According to DFT-r2SCAN, Ti2V2W2Zn (space group I4/mmm) has a r2SCAN electron-phonon resistivity at 300 K in the lowest-resistivity direction of 30.58 uOhm cm, a resistivity anisotropy ρ_max/ρ_min (r2SCAN) of 7.41, a Ziman resistivity ρe-ph at T = 77 K (r²SCAN) of 6.08 uOhm cm, a temperature coefficient of the phonon-limited resistivity at 300 K in r2SCAN of 0.371 % per K, a r2SCAN Drude scattering time τ at 300 K of 5.9 fs and a r2SCAN plasma frequency of 4.39 eV.
According to DFT-r2SCAN, DyNiCuSi2 (space group P4/nmm) has a r2SCAN electron-phonon resistivity at 300 K in the lowest-resistivity direction of 10.59 uOhm cm.
At the DFT-r2SCAN level, Sc2Cu3Zn8Al6 (space group R-3m) shows a r2SCAN electron-phonon resistivity at 300 K in the lowest-resistivity direction of 14.94 uOhm cm, a resistivity anisotropy ρ_max/ρ_min (r2SCAN) of 1.39, a Ziman resistivity ρe-ph at T = 77 K (r²SCAN) of 2.61 uOhm cm, a temperature coefficient of the phonon-limited resistivity at 300 K in r2SCAN of 0.372 % per K, a r2SCAN Drude scattering time τ at 300 K of 19.8 fs and a r2SCAN plasma frequency of 3.67 eV.
According to DFT-r2SCAN, Ti3VMoC5 (space group R3m) has a r2SCAN electron-phonon resistivity at 300 K in the lowest-resistivity direction of 47.33 uOhm cm, a resistivity anisotropy ρ_max/ρ_min (r2SCAN) of 1.91, a Ziman resistivity ρe-ph at T = 77 K (r²SCAN) of 6.16 uOhm cm, a temperature coefficient of the phonon-limited resistivity at 300 K in r2SCAN of 0.424 % per K, a r2SCAN Drude scattering time τ at 300 K of 6.6 fs and a r2SCAN plasma frequency of 3.64 eV.
According to DFT-r2SCAN, fluorite-type PtAl2 (space group Fm-3m) has a r2SCAN electron-phonon resistivity at 300 K in the lowest-resistivity direction of 6.92 uOhm cm, a resistivity anisotropy ρ_max/ρ_min (r2SCAN) of 1.00, a Ziman resistivity ρe-ph at T = 77 K (r²SCAN) of 1.00 uOhm cm, a temperature coefficient of the phonon-limited resistivity at 300 K in r2SCAN of 0.379 % per K, a r2SCAN Drude scattering time τ at 300 K of 10.6 fs and a r2SCAN plasma frequency of 8.17 eV.
According to DFT-r2SCAN, PaUTi (space group P-3m1) has a r2SCAN electron-phonon resistivity at 300 K in the lowest-resistivity direction of 36.59 uOhm cm, a resistivity anisotropy ρ_max/ρ_min (r2SCAN) of 1.16, a Ziman resistivity ρe-ph at T = 77 K (r²SCAN) of 6.64 uOhm cm, a temperature coefficient of the phonon-limited resistivity at 300 K in r2SCAN of 0.360 % per K, a r2SCAN Drude scattering time τ at 300 K of 18.1 fs and a r2SCAN plasma frequency of 2.59 eV.
At the DFT-r2SCAN level, TiV2B6 (space group Cmmm) shows a r2SCAN electron-phonon resistivity at 300 K in the lowest-resistivity direction of 10.00 uOhm cm, a resistivity anisotropy ρ_max/ρ_min (r2SCAN) of 1.20, a Ziman resistivity ρe-ph at T = 77 K (r²SCAN) of 0.45 uOhm cm, a temperature coefficient of the phonon-limited resistivity at 300 K in r2SCAN of 0.495 % per K, a r2SCAN Drude scattering time τ at 300 K of 15.2 fs and a r2SCAN plasma frequency of 5.36 eV.
According to DFT-r2SCAN, Sc6ZrN7 (space group R-3) has a r2SCAN electron-phonon resistivity at 300 K in the lowest-resistivity direction of 12.17 uOhm cm, a resistivity anisotropy ρ_max/ρ_min (r2SCAN) of 1.10, a Ziman resistivity ρe-ph at T = 77 K (r²SCAN) of 0.33 uOhm cm, a phonon-limited temperature coefficient of resistivity α (300 K) of 0.549 % per K, a r2SCAN Drude scattering time τ at 300 K of 24.8 fs and a r2SCAN plasma frequency of 3.97 eV.